Computed values

Compound	Symmetry	Theory	Remark	top zone-centre optical mode [cm^-1]
tetragonal BaCoRhSb2	I-4m2, tetragonal	hybrid DFT (HSE06)	without LO-TO splitting	196
rhombohedral F6KRu	R-3, rhombohedral	DFT (r2SCAN)	without LO-TO splitting	659
monoclinic Ta5W	C2/m, monoclinic	EAM (force field)	without LO-TO splitting	177
HfTi2SnC4	P3m1	DFT (PBEsol)	without LO-TO splitting	691